Calculated properties

1. orthorhombic-II ZrO2: r2SCAN calculated electronic band gap 3.45 eV; vs experiment: ZrO2 (phase not stated): band gap 5.8 eV (indirect)
2. Sc2GaAlN4 [P4/mmm], +2.4% biaxial strain in the (001) plane, other dimensions held: HSE06 calculated electronic band gap 1.35 eV